DFT results

hybrid DFT (HSE06) run on Al2InGaPSb3 (space group Amm2) finished: excess enthalpy over a mechanical mixture of Amm2 In3GaPSb3 and Amm2 Al3GaPSb3 = 22.11 meV/atom